First-principles data

## RuCo4Al5 (Cmmm), -2.4% biaxial strain in the (001) plane
DFT (LDA) results
DOS within ~0.2 eV of EF: 0.354 states/eV per atom

## Sc4P3S (Cmmm), -0.8% biaxial strain in the (100) plane
DFT (LDA) results
average volume per atom: 17.2 Å³ per atom